{"formula": "sublimation 1/2 Mn2(C4H14NSi2)4(s) → MnC8H28N2Si4(g) (C4H14NSi2 has SMILES C[SiH](C)[N-][SiH](C)C)", "case": "molecular crystal, space group P-1, 1 formula unit per primitive cell", "xc": "rev-vdW-DF2", "remark": "this method missed its lab check on differences between like compounds; the crystal's bond lengths may be wrong, to judge by measurements; this functional's sublimation energies depend on the pseudopotentials", "ΔH_subl at T = 298 K [kJ/mol]": 177.2}
{"formula": "solid Sn(C7H11N2)2 (C7H11N2 has SMILES CN(C)Cc1ccc[n-]1)", "case": "molecular crystal, space group P21/c, 4 formula units per primitive cell", "xc": "r²SCAN-D4//rev-vdW-DF2", "remark": "the same calculation in rev-vdW-DF2 missed its lab check on differences between like compounds", "ΔH_subl at T = 298 K [kJ/mol]": 117.4}
{"formula": "solid Pt(C8H8F6NO2)2 (C8H8F6NO2 has SMILES COCCN=C(C=C([O-])C(F)(F)F)C(F)(F)F)", "case": "molecular crystal, space group P-1, 2 formula units per primitive cell, hypothetical packing copied from the Pd analogue, an ordered model of a disordered crystal", "xc": "rev-vdW-DF2", "remark": "this method missed its lab check on differences between like compounds; this functional's sublimation energies depend on the pseudopotentials", "ΔH_subl at T = 298 K [kJ/mol]": 137.1}
{"formula": "solid Ni(tmeda)(acac)2", "case": "molecular crystal, space group Pc, 2 formula units per primitive cell", "xc": "r²SCAN+rVV10//rev-vdW-DF2", "remark": "the same calculation in rev-vdW-DF2 missed its lab check on differences between like compounds", "ΔH_subl at T = 298 K [kJ/mol]": 123.3}